Crystal & Space group & Case & Functional & Remark & Result \\
\hline
amorphous HfO$_2$ with 6.7 OH/nm² & - & bis(cyclopentadienyl)dimethylhafnium adsorbed on a full inhibitor layer of butanethiol (bound by BuSH + OH* → C4H9S* + H2O; 3.3 per nm²), less one molecule per cell,, in-plane cell area 1.19 nm², pressure of the gas 10 Pa & transition-state theory on r2SCAN+rVV10 & not checked against measurements; one patch of a glass that a learned potential made; with estimated vibrations & log10 of the equilibrium site occupancy (fraction of sites) by the intact molecule at 250 °C, neglecting reactions -7.0 \\
NiSi & Pnma & off-center N on Ni's site & LAK + defect scattering theory & not checked against measurements & direction-averaged residual resistivity per atomic percent in the dilute limit 27.3 μΩ cm per at.% \\
a-InGaZnO (In:Ga:Zn = 2:1:1) & - & O atom (neighbours Ga at 1.97 Å (which has 5 O), Zn at 1.97 Å (4 O), In at 2.06 Å (4 O), In at 2.51 Å (4 O); 2.74 Å from the defect) at an O vacancy holding one H (charge +1; as H on metal; the missing O was bonded to 3 In and 1 Zn; nearest metals Zn at 1.9 Å, In at 2.1 Å, In at 2.5 Å, In at 2.6 Å and Zn at 3.5 Å) & LAK ΔSCF on r2SCAN geometries & not checked against measurements; a learned potential made the glass; without the cell's charged background, about 0.2 eV higher per unit of positive charge & ΔE$_B$(O 1s) with respect to the pristine-film O average 0.28 eV \\
gaseous SiH2 & - & name: silylene & CCSD(T)//ωB97X-D3(BJ) & - & IP_vert 9.52 eV; adiabatic ionization energy (AIE) 9.10 eV; adiabatic EA 1.07 eV \\
OH/NH-terminated β-Si$_3$N$_4$(0001) (6.0 and 6.0 nm⁻², respectively) & - & ordered monolayer of the silanetriol C18H40O3Si (O-H* + R-Si(OH)3 → O-Si(OH)2R* + H2O, R = octadecyl), molecules packed at 2 per nm², 1 to a cell & optB88-vdW on rev-vdW-DF2 geometries & this kind of calculation missed its lab check; such changes were mostly too negative; the silanes aren't cross-linked & surface-dipole contribution to the work function change on coating (vacuum-level step, no band bending) -1.41 eV \\
an adatom of O on free-standing monolayer GaSe & - & - & HSE06 & the same atoms are lower as another defect; not checked against measurements & binding energy of the free neutral atom to the sheet (positive if bound) 2.74 eV \\
transition state in the aqueous oxidation of the Ge-Ge bond of Ge(SiH3)2(OH)-GeH3 (a cluster model of SiGe) by HO2⁻ & - & 3 further explicit waters, etchant at 1 mol/L, one-step oxidation; at this point: 2 Ge-O bonds form, Ge-Ge breaks, O-O breaks and H transfer & ωB97M-V/SMD//B3LYP-D4 & - & Wiberg index of the scissile Ge–Ge bond to the leaving group 0.60; IAO charge on the central Ge atom 0.58 e; partial charge on the leaving germanium from intrinsic atomic orbital analysis 0.13 e; bond order (Wiberg) of the nascent Ge–O bond 0.57 \\
corundum (alumina) & - & Ir-for-Al substitution (IrAl), net spin moment: 2 μB for charge -2, 1 μB for charge -3 & HSE06 & one charge is never the lowest (negative U); the spin is unsure; one vibration describes it poorly; such barriers missed their lab check, and real ones can be far lower & classical electron capture barrier at charge -2 from the configuration coordinate diagram 0.71 eV \\